Computed values

With PBE+D3(BJ), we obtain for In substituting for Mo (12-fold site) in Ta2Mo2S5Te3 [Cm] (12.5% In) (remark: doubtful: the average over energy may be far from the value at the Fermi level itself, and can even change the other way) a density of states within about 0.4 eV of the Fermi level of 0.411 states/eV per atom.